Computed values

1. C15 NbCr2, Mg_Nb center, 1 in 8: rev-vdW-DF2 (remark: doubtful: it includes the strain energy of another functional's geometry) substitutional energy 1.06 eV